{"compound": "CaRh2In2", "space_group": "P4/mbm", "method": "r2SCAN meta-GGA", "reflectance (450 nm) [%]": 45, "reflectance (550 nm) [%]": 47, "reflectance (633 nm) [%]": 56, "reflectance (650 nm) [%]": 55}
{"compound": "SrIrZn2", "space_group": "Cmcm", "method": "r2SCAN meta-GGA", "reflectance (450 nm) [%]": 55, "reflectance (550 nm) [%]": 57, "reflectance (633 nm) [%]": 57, "reflectance (650 nm) [%]": 56}
{"compound": "Ta3Nb4Mo2", "space_group": "C2/m", "method": "r2SCAN meta-GGA", "reflectance (450 nm) [%]": 55, "reflectance (550 nm) [%]": 55, "reflectance (633 nm) [%]": 57, "reflectance (650 nm) [%]": 57}
{"compound": "Pt5Zn4In", "space_group": "P4/mmm", "method": "r2SCAN meta-GGA", "reflectance (450 nm) [%]": 44, "reflectance (550 nm) [%]": 53, "reflectance (633 nm) [%]": 59, "reflectance (650 nm) [%]": 60}
{"compound": "Y2Zn5Al3", "space_group": "Ibam", "method": "r2SCAN meta-GGA", "reflectance (450 nm) [%]": 52, "reflectance (550 nm) [%]": 52, "reflectance (633 nm) [%]": 52, "reflectance (650 nm) [%]": 53}
{"compound": "La3Ir2", "space_group": "R-3", "method": "r2SCAN meta-GGA", "reflectance (450 nm) [%]": 53, "reflectance (550 nm) [%]": 55, "reflectance (633 nm) [%]": 52, "reflectance (650 nm) [%]": 51}
{"compound": "Ti5Si2Te", "space_group": "I4/mcm", "method": "r2SCAN meta-GGA", "reflectance (450 nm) [%]": 43, "reflectance (550 nm) [%]": 50, "reflectance (633 nm) [%]": 49, "reflectance (650 nm) [%]": 50}
{"compound": "Hf5Ru4Cu", "space_group": "P4/mmm", "method": "r2SCAN meta-GGA", "reflectance (450 nm) [%]": 45, "reflectance (550 nm) [%]": 50, "reflectance (633 nm) [%]": 52, "reflectance (650 nm) [%]": 52}
{"compound": "V5WMo2", "space_group": "Pbam", "method": "r2SCAN meta-GGA", "reflectance (450 nm) [%]": 58, "reflectance (550 nm) [%]": 61, "reflectance (633 nm) [%]": 63, "reflectance (650 nm) [%]": 64}
{"compound": "Ca4Pt2In5", "space_group": "P2/m", "method": "r2SCAN meta-GGA", "reflectance (450 nm) [%]": 58, "reflectance (550 nm) [%]": 59, "reflectance (633 nm) [%]": 62, "reflectance (650 nm) [%]": 63}
{"compound": "NbMoFe4", "space_group": "F-43m", "method": "r2SCAN meta-GGA", "reflectance (450 nm) [%]": 61, "reflectance (550 nm) [%]": 61, "reflectance (633 nm) [%]": 60, "reflectance (650 nm) [%]": 60}
{"compound": "YPd2Al9", "space_group": "I41/amd", "method": "r2SCAN meta-GGA", "reflectance (450 nm) [%]": 67, "reflectance (550 nm) [%]": 66, "reflectance (633 nm) [%]": 69, "reflectance (650 nm) [%]": 70}
{"compound": "Hf3ZnIn2", "space_group": "P4/mmm", "method": "r2SCAN meta-GGA", "reflectance (450 nm) [%]": 46, "reflectance (550 nm) [%]": 46, "reflectance (633 nm) [%]": 48, "reflectance (650 nm) [%]": 48}
{"compound": "Sb3As", "space_group": "R-3m", "method": "r²SCAN+rVV10", "reflectance (450 nm) [%]": 94, "reflectance (550 nm) [%]": 94, "reflectance (633 nm) [%]": 94, "reflectance (650 nm) [%]": 94}
{"compound": "YNi4Sn6", "space_group": "I-42m", "method": "r2SCAN meta-GGA", "reflectance (450 nm) [%]": 53, "reflectance (550 nm) [%]": 56, "reflectance (633 nm) [%]": 55, "reflectance (650 nm) [%]": 54}
{"compound": "Ca2MgPt2", "space_group": "Immm", "method": "r2SCAN meta-GGA", "reflectance (450 nm) [%]": 39, "reflectance (550 nm) [%]": 45, "reflectance (633 nm) [%]": 54, "reflectance (650 nm) [%]": 55}